Relaxed structures from a DFT study of interstitial Ag at the Lomer edge dislocation in Si (Fd-3m)

They can include metastable forms and reference structures, such as a clean host or a free molecule. Learned potentials proposed many of the starting structures, and made any amorphous part.

The defect in the dipole's cell (AgSi560, charge -3), relaxed in r2SCAN:
561
Lattice="19.118 -19.3038 -1.9265 19.1181 19.3038 1.9234 0 0 15.3992" pbc="T T T"
Si 19.202 -17.245 -0.002
Si 21.219 -15.863 -0.005
Si 17.394 -15.834 -0.003
Si 15.897 -11.679 -0.002
Si 19.635 -11.736 -0.004
Si 23.478 -11.732 -0.005
Si 12.123 -11.56 -0.001
Si 25.458 -10.367 -0.005
Si 14.049 -10.295 -0.002
Si 17.787 -10.316 -0.003
Si 21.561 -10.344 -0.005
Si 8.277 -6.47 -0.001
Si 12.123 -6.468 -0.001
Si 15.837 -6.303 -0.002
Si 19.543 -6.193 -0.005
Si 23.397 -6.172 -0.007
Si 27.341 -6.049 -0.007
Si 31.272 -6.047 -0.006
Si 10.199 -5.237 -0.001
Si 6.492 -5.021 -0.002
Si 13.907 -5.016 -0.001
Si 17.594 -4.811 -0.004
Si 21.406 -4.802 -0.004
Si 25.289 -4.748 -0.013
Si 33.332 -4.746 -0.009
Si 29.312 -4.608 -0.03
Si 9.013 -1.241 -0.002
Si 11.397 -1.237 0
Si 5.415 -0.762 -0.001
Si 14.991 -0.759 -0.003
Si 1.544 -0.706 -0.001
Si 18.845 -0.706 -0.003
Si 22.696 -0.672 -0.006
Si 35.911 -0.663 -0.005
Si 26.593 -0.53 -0.014
Si 31.996 -0.53 -0.012
Si 18.852 -18.589 1.923
Si 17.585 -14.48 1.923
Si 21.401 -14.492 1.921
Si 19.537 -13.103 1.921
Si 23.404 -13.134 1.92
Si 15.826 -12.992 1.924
Si 10.195 -9.011 1.924
Si 14.054 -9.008 1.923
Si 17.79 -8.979 1.923
Si 21.561 -8.954 1.92
Si 25.453 -8.934 1.921
Si 29.309 -8.925 1.923
Si 8.261 -7.747 1.924
Si 12.129 -7.745 1.924
Si 15.899 -7.619 1.923
Si 19.638 -7.561 1.921
Si 23.479 -7.569 1.921
Si 27.378 -7.484 1.922
Si 10.203 -3.989 1.924
Si 6.589 -3.718 1.923
Si 13.819 -3.712 1.924
Si 17.403 -3.455 1.921
Si 21.21 -3.435 1.92
Si 25.118 -3.374 1.921
Si 33.494 -3.366 1.925
Si 29.303 -3.213 1.925
Si 8.513 -2.475 1.923
Si 11.892 -2.474 1.925
Si 4.99 -2.097 1.924
Si 15.421 -2.091 1.922
Si 19.21 -2.046 1.923
Si 23.046 -2.015 1.922
Si 35.579 -2.014 1.923
Si 26.964 -1.884 1.924
Si 31.632 -1.888 1.923
Ag 29.285 -0.603 1.928
Si 7.949 1.899 1.923
Si 12.456 1.899 1.924
Si 3.943 2.025 1.923
Si 16.442 2.029 1.924
Si 20.287 2.055 1.923
Si 24.068 2.103 1.923
Si 34.527 2.108 1.921
Si 27.603 2.477 1.922
Si 30.998 2.479 1.924
Si 10.205 3.115 1.924
Si 6.052 3.345 1.922
Si 14.347 3.352 1.926
Si 18.283 3.443 1.926
Si 22.091 3.469 1.924
Si 25.676 3.72 1.922
Si 32.921 3.726 1.923
Si 29.3 3.985 1.923
Si 8.262 7.485 1.923
Si 12.126 7.485 1.925
Si 16.026 7.572 1.926
Si 19.863 7.568 1.925
Si 23.602 7.622 1.923
Si 27.376 7.742 1.923
Si 10.198 8.93 1.924
Si 14.053 8.935 1.926
Si 17.942 8.962 1.925
Si 21.713 8.985 1.923
Si 25.45 9.006 1.923
Si 29.308 9.01 1.922
Si 23.681 12.996 1.922
Si 16.106 13.136 1.924
Si 19.972 13.111 1.924
Si 18.108 14.5 1.924
Si 21.926 14.489 1.923
Si 19.202 -17.244 3.849
Si 21.22 -15.862 3.846
Si 15.897 -11.678 3.849
Si 19.636 -11.735 3.846
Si 23.478 -11.731 3.845
Si 12.124 -11.558 3.849
Si 25.458 -10.367 3.846
Si 14.05 -10.294 3.848
Si 17.788 -10.316 3.848
Si 21.561 -10.343 3.845
Si 8.277 -6.47 3.849
Si 12.123 -6.468 3.849
Si 15.837 -6.303 3.848
Si 19.543 -6.192 3.845
Si 23.397 -6.172 3.847
Si 10.199 -5.237 3.849
Si 6.492 -5.021 3.848
Si 13.907 -5.017 3.849
Si 17.594 -4.811 3.846
Si 21.405 -4.801 3.846
Si 9.013 -1.241 3.848
Si 11.397 -1.237 3.85
Si 5.415 -0.762 3.849
Si 14.991 -0.759 3.847
Si 1.544 -0.706 3.85
Si 18.844 -0.706 3.848
Si 22.696 -0.673 3.849
Si 7.553 0.547 3.848
Si 12.858 0.552 3.849
Si 3.607 0.672 3.848
Si 20.651 0.717 3.849
Si 28.097 1.237 3.842
Si 30.5 1.243 3.847
Si 10.198 4.577 3.849
Si 6.179 4.743 3.847
Si 25.592 5.02 3.849
Si 33.015 5.026 3.849
Si 29.304 5.229 3.85
Si 8.24 6.039 3.848
Si 23.663 6.308 3.849
Si 27.382 6.465 3.849
Si 31.225 6.468 3.848
Si 21.717 10.322 3.849
Si 25.454 10.293 3.848
Si 19.871 11.743 3.849
Si 23.609 11.681 3.847
Si 22.12 15.846 3.849
Si 18.297 15.871 3.85
Si 20.311 17.254 3.848
Si 17.396 -15.832 3.85
Si 27.34 -6.05 3.851
Si 31.272 -6.048 3.856
Si 25.29 -4.749 3.856
Si 33.332 -4.746 3.858
Si 29.312 -4.609 3.877
Si 35.911 -0.663 3.85
Si 26.592 -0.53 3.861
Si 31.996 -0.53 3.858
Si 16.793 0.682 3.851
Si 24.485 0.782 3.86
Si 34.114 0.782 3.855
Si 14.213 4.747 3.851
Si 18.096 4.81 3.851
Si 21.902 4.822 3.85
Si 12.159 6.042 3.851
Si 16.104 6.174 3.852
Si 19.957 6.203 3.851
Si 14.049 10.369 3.851
Si 17.944 10.352 3.851
Si 16.027 11.738 3.851
Si 12.128 11.821 3.851
Si 18.847 -18.59 5.772
Si 17.587 -14.478 5.774
Si 21.402 -14.492 5.771
Si 19.538 -13.101 5.772
Si 23.404 -13.134 5.77
Si 15.827 -12.991 5.775
Si 10.195 -9.011 5.774
Si 14.054 -9.008 5.774
Si 17.791 -8.979 5.772
Si 21.561 -8.954 5.771
Si 25.452 -8.935 5.772
Si 29.31 -8.925 5.773
Si 8.261 -7.747 5.774
Si 12.128 -7.745 5.774
Si 15.899 -7.619 5.773
Si 19.639 -7.56 5.771
Si 23.478 -7.57 5.773
Si 27.376 -7.484 5.777
Si 10.203 -3.989 5.774
Si 6.588 -3.718 5.773
Si 13.82 -3.712 5.774
Si 17.404 -3.455 5.771
Si 21.218 -3.433 5.77
Si 25.149 -3.342 5.771
Si 33.461 -3.335 5.775
Si 29.301 -3.103 5.769
Si 8.512 -2.475 5.773
Si 11.893 -2.473 5.775
Si 4.988 -2.097 5.774
Si 15.422 -2.092 5.772
Si 19.212 -2.046 5.773
Si 23.059 -2.021 5.773
Si 35.566 -2.017 5.773
Si 27.037 -1.886 5.771
Si 31.566 -1.888 5.772
Si 7.949 1.899 5.773
Si 12.456 1.899 5.774
Si 3.943 2.026 5.773
Si 16.442 2.029 5.775
Si 20.286 2.056 5.774
Si 24.064 2.106 5.782
Si 34.53 2.11 5.778
Si 27.598 2.466 5.787
Si 31.003 2.471 5.789
Si 10.205 3.115 5.774
Si 6.052 3.345 5.772
Si 14.347 3.352 5.777
Si 18.283 3.444 5.777
Si 22.088 3.472 5.779
Si 25.676 3.718 5.774
Si 32.923 3.725 5.775
Si 29.299 3.972 5.77
Si 8.262 7.485 5.773
Si 12.126 7.485 5.775
Si 16.026 7.572 5.777
Si 19.862 7.569 5.775
Si 23.602 7.622 5.774
Si 27.375 7.744 5.773
Si 10.197 8.93 5.775
Si 14.053 8.936 5.777
Si 17.942 8.963 5.776
Si 21.713 8.985 5.774
Si 25.449 9.007 5.773
Si 29.308 9.01 5.772
Si 23.681 12.996 5.773
Si 16.105 13.136 5.778
Si 19.971 13.112 5.775
Si 18.107 14.501 5.775
Si 21.926 14.489 5.774
Si 19.2 -17.245 7.697
Si 21.219 -15.863 7.695
Si 17.392 -15.836 7.696
Si 15.898 -11.676 7.698
Si 19.637 -11.733 7.696
Si 23.478 -11.731 7.696
Si 12.122 -11.561 7.699
Si 25.458 -10.367 7.697
Si 14.048 -10.296 7.698
Si 17.789 -10.314 7.697
Si 21.562 -10.342 7.696
Si 8.277 -6.47 7.699
Si 12.123 -6.468 7.698
Si 15.837 -6.303 7.698
Si 19.544 -6.192 7.695
Si 23.4 -6.166 7.694
Si 27.346 -6.034 7.696
Si 31.265 -6.033 7.697
Si 10.199 -5.236 7.699
Si 6.492 -5.021 7.698
Si 13.907 -5.016 7.699
Si 17.594 -4.811 7.696
Si 21.406 -4.8 7.696
Si 25.291 -4.738 7.695
Si 33.328 -4.736 7.699
Si 29.307 -4.569 7.696
Si 9.013 -1.241 7.698
Si 11.397 -1.237 7.7
Si 5.414 -0.763 7.699
Si 14.992 -0.759 7.697
Si 1.54 -0.706 7.699
Si 18.849 -0.706 7.698
Si 22.707 -0.673 7.697
Si 35.901 -0.663 7.698
Si 26.637 -0.546 7.698
Si 31.959 -0.542 7.699
Si 7.552 0.547 7.698
Si 12.859 0.551 7.699
Si 3.605 0.671 7.697
Si 16.796 0.681 7.7
Si 20.657 0.716 7.699
Si 24.509 0.769 7.699
Si 34.093 0.771 7.696
Si 28.109 1.232 7.706
Si 30.49 1.237 7.707
Si 10.198 4.577 7.699
Si 6.179 4.743 7.697
Si 14.212 4.748 7.701
Si 18.095 4.812 7.701
Si 21.899 4.824 7.703
Si 25.591 5.02 7.699
Si 33.016 5.026 7.699
Si 29.304 5.228 7.692
Si 8.241 6.039 7.698
Si 12.158 6.042 7.701
Si 16.103 6.174 7.702
Si 19.955 6.205 7.702
Si 23.662 6.308 7.7
Si 27.381 6.464 7.696
Si 31.225 6.467 7.695
Si 21.716 10.323 7.698
Si 25.455 10.293 7.698
Si 14.051 10.367 7.704
Si 17.944 10.352 7.702
Si 16.027 11.736 7.703
Si 19.87 11.744 7.699
Si 23.61 11.681 7.698
Si 12.131 11.817 7.706
Si 22.118 15.847 7.699
Si 18.29 15.872 7.7
Si 20.307 17.254 7.698
Si 18.847 -18.59 9.622
Si 17.587 -14.478 9.619
Si 21.401 -14.492 9.62
Si 19.538 -13.102 9.619
Si 23.404 -13.135 9.619
Si 15.827 -12.992 9.621
Si 10.195 -9.011 9.624
Si 14.054 -9.008 9.622
Si 17.791 -8.978 9.622
Si 21.562 -8.952 9.62
Si 25.454 -8.93 9.621
Si 29.309 -8.921 9.622
Si 8.261 -7.747 9.624
Si 12.128 -7.745 9.623
Si 15.899 -7.619 9.622
Si 19.639 -7.56 9.621
Si 23.48 -7.566 9.62
Si 27.379 -7.477 9.622
Si 10.203 -3.989 9.624
Si 6.588 -3.718 9.623
Si 13.82 -3.712 9.623
Si 17.406 -3.455 9.62
Si 21.22 -3.433 9.62
Si 25.156 -3.343 9.621
Si 33.454 -3.338 9.625
Si 29.299 -3.107 9.623
Si 8.512 -2.475 9.623
Si 11.893 -2.473 9.624
Si 4.987 -2.097 9.623
Si 15.423 -2.092 9.622
Si 19.215 -2.046 9.623
Si 23.062 -2.02 9.622
Si 35.562 -2.017 9.623
Si 27.048 -1.894 9.623
Si 31.556 -1.892 9.623
Si 7.948 1.898 9.623
Si 12.457 1.898 9.624
Si 3.943 2.025 9.623
Si 16.443 2.029 9.624
Si 20.289 2.054 9.623
Si 24.071 2.099 9.623
Si 34.523 2.104 9.621
Si 27.611 2.474 9.622
Si 30.992 2.476 9.625
Si 10.205 3.114 9.624
Si 6.052 3.344 9.621
Si 14.348 3.352 9.626
Si 18.285 3.443 9.625
Si 22.094 3.467 9.624
Si 25.681 3.712 9.622
Si 32.918 3.72 9.622
Si 29.301 3.988 9.623
Si 8.262 7.486 9.623
Si 12.127 7.485 9.625
Si 16.026 7.572 9.627
Si 19.86 7.572 9.625
Si 23.6 7.625 9.623
Si 27.377 7.74 9.623
Si 10.198 8.931 9.625
Si 14.054 8.935 9.628
Si 17.941 8.964 9.626
Si 21.711 8.987 9.623
Si 25.45 9.005 9.623
Si 29.308 9.009 9.622
Si 23.68 12.996 9.622
Si 16.101 13.141 9.626
Si 19.97 13.112 9.624
Si 18.105 14.501 9.625
Si 21.925 14.489 9.623
Si 19.201 -17.244 11.546
Si 21.219 -15.863 11.544
Si 17.395 -15.832 11.542
Si 15.896 -11.679 11.547
Si 19.635 -11.735 11.545
Si 23.478 -11.732 11.543
Si 12.124 -11.558 11.549
Si 25.458 -10.367 11.544
Si 14.049 -10.294 11.548
Si 17.787 -10.316 11.546
Si 21.561 -10.344 11.543
Si 8.277 -6.47 11.549
Si 12.123 -6.468 11.548
Si 15.837 -6.303 11.547
Si 19.544 -6.192 11.545
Si 23.401 -6.166 11.545
Si 27.346 -6.034 11.548
Si 10.199 -5.236 11.549
Si 6.492 -5.021 11.548
Si 13.907 -5.017 11.548
Si 17.594 -4.811 11.545
Si 21.407 -4.8 11.545
Si 25.291 -4.738 11.547
Si 9.013 -1.241 11.548
Si 11.397 -1.237 11.549
Si 5.414 -0.763 11.548
Si 14.993 -0.759 11.546
Si 1.54 -0.706 11.549
Si 18.849 -0.706 11.547
Si 22.707 -0.673 11.547
Si 35.901 -0.663 11.547
Si 26.636 -0.546 11.548
Si 31.958 -0.542 11.547
Si 7.552 0.547 11.547
Si 12.859 0.551 11.549
Si 3.605 0.671 11.547
Si 16.796 0.681 11.549
Si 20.657 0.716 11.548
Si 24.509 0.769 11.548
Si 34.093 0.771 11.545
Si 28.108 1.233 11.538
Si 30.489 1.238 11.542
Si 10.199 4.577 11.548
Si 6.179 4.743 11.546
Si 18.096 4.81 11.549
Si 21.9 4.824 11.546
Si 25.591 5.02 11.544
Si 33.016 5.025 11.546
Si 8.241 6.038 11.548
Si 12.159 6.041 11.55
Si 19.956 6.204 11.547
Si 23.662 6.308 11.545
Si 27.381 6.464 11.549
Si 31.225 6.467 11.549
Si 21.716 10.323 11.548
Si 25.454 10.293 11.547
Si 19.87 11.744 11.549
Si 23.609 11.681 11.547
Si 22.116 15.847 11.548
Si 18.287 15.873 11.55
Si 20.305 17.254 11.547
Si 31.265 -6.033 11.551
Si 33.328 -4.736 11.55
Si 29.307 -4.569 11.551
Si 14.213 4.747 11.55
Si 29.304 5.228 11.553
Si 16.105 6.172 11.55
Si 14.048 10.374 11.551
Si 17.942 10.354 11.551
Si 16.026 11.74 11.551
Si 12.127 11.827 11.551
Si 18.853 -18.589 13.472
Si 17.585 -14.48 13.47
Si 21.401 -14.492 13.47
Si 19.537 -13.103 13.469
Si 23.404 -13.134 13.469
Si 15.826 -12.992 13.472
Si 10.195 -9.011 13.474
Si 14.054 -9.008 13.473
Si 17.79 -8.98 13.471
Si 21.56 -8.955 13.469
Si 25.452 -8.935 13.468
Si 29.31 -8.925 13.472
Si 8.261 -7.747 13.474
Si 12.129 -7.745 13.473
Si 15.899 -7.619 13.472
Si 19.638 -7.561 13.469
Si 23.478 -7.57 13.467
Si 27.377 -7.485 13.467
Si 10.203 -3.989 13.473
Si 6.588 -3.718 13.473
Si 13.82 -3.712 13.473
Si 17.404 -3.455 13.47
Si 21.218 -3.433 13.47
Si 25.149 -3.341 13.47
Si 33.461 -3.334 13.474
Si 29.3 -3.102 13.478
Si 8.513 -2.475 13.472
Si 11.893 -2.473 13.474
Si 4.988 -2.097 13.473
Si 15.422 -2.092 13.472
Si 19.212 -2.046 13.472
Si 23.06 -2.021 13.472
Si 35.566 -2.017 13.472
Si 27.037 -1.886 13.474
Si 31.566 -1.887 13.474
Si 7.949 1.898 13.472
Si 12.456 1.899 13.473
Si 3.943 2.025 13.472
Si 16.442 2.029 13.473
Si 20.286 2.055 13.472
Si 24.064 2.107 13.465
Si 34.529 2.111 13.464
Si 27.596 2.467 13.456
Si 31.002 2.47 13.461
Si 10.205 3.114 13.473
Si 6.052 3.345 13.471
Si 14.347 3.351 13.476
Si 18.284 3.443 13.474
Si 22.088 3.472 13.469
Si 25.674 3.718 13.469
Si 32.922 3.724 13.47
Si 29.299 3.971 13.476
Si 8.262 7.486 13.472
Si 12.127 7.485 13.474
Si 16.026 7.571 13.474
Si 19.862 7.568 13.473
Si 23.602 7.621 13.471
Si 27.375 7.744 13.473
Si 10.198 8.931 13.473
Si 14.054 8.935 13.473
Si 17.943 8.962 13.474
Si 21.713 8.985 13.472
Si 25.449 9.007 13.472
Si 29.308 9.01 13.472
Si 23.68 12.996 13.472
Si 16.101 13.141 13.476
Si 19.97 13.112 13.474
Si 18.105 14.501 13.474
Si 21.925 14.489 13.473
Si 7.553 0.547 15.397
Si 12.858 0.551 15.399
Si 3.608 0.671 15.397
Si 16.794 0.682 15.398
Si 20.652 0.717 15.398
Si 24.486 0.782 15.386
Si 34.114 0.782 15.386
Si 28.096 1.237 15.401
Si 30.498 1.241 15.403
Si 10.198 4.577 15.398
Si 6.179 4.743 15.396
Si 14.212 4.747 15.4
Si 18.096 4.81 15.399
Si 21.902 4.822 15.397
Si 25.592 5.02 15.395
Si 33.015 5.026 15.395
Si 29.304 5.229 15.395
Si 8.241 6.039 15.397
Si 12.158 6.042 15.399
Si 16.104 6.174 15.4
Si 19.957 6.203 15.398
Si 23.663 6.308 15.396
Si 27.381 6.465 15.397
Si 31.225 6.467 15.396
Si 21.717 10.322 15.397
Si 25.454 10.293 15.397
Si 14.051 10.367 15.398
Si 17.945 10.351 15.399
Si 16.028 11.736 15.398
Si 19.871 11.743 15.398
Si 23.61 11.681 15.397
Si 12.131 11.818 15.396
Si 22.118 15.847 15.398
Si 18.29 15.872 15.399
Si 20.307 17.254 15.397
